First-principles data

formula  symmetry  method  remark  result
RaPbBr4  R-3m  r²SCAN  -  density ρ 5.62 g/cm³; ΔE vs. competing phases 30 meV per atom
Ca4BiBr5  Cmmm  HSE  -  computed energy band gap 2.34 eV
Bi2O2(SeO3)  Cmc21  r2SCAN+rVV10  -  density ρ 7.87 g/cm³; ΔE vs. competing phases 62 meV per atom; cohesive energy 3.95 eV per atom
Li5TmMg2Ir2  R-3m  GGA-PBE  4f moments left out  magnetic moment per atom 0.00 Bohr magnetons per atom
Fr2HfCl6  Fm-3m  HSEsol  -  ΔE_f -2.18 eV per atom
Re2BeSi3  P4mm  r²SCAN  -  density ρ 10.48 g/cm³; cohesive energy 5.91 eV per atom; N(E_F) 0.031 per eV per atom
Na2Pd3Se4  Immm  HSE  -  computed smallest direct band-gap energy E_g,dir 1.58 eV
caesium hexafluorohafnate  P63mc  r²SCAN  -  density ρ 5.03 g/cm³; ΔE vs. competing phases 14 meV per atom; cohesive energy 5.15 eV per atom